Computed values

Ti$_3$VC$_4$ (Pm$\bar{3}$m) / RPA@r2SCAN / mixing energy relative to TiC and VC in the Fm$\bar{3}$m structure 3.581 meV/atom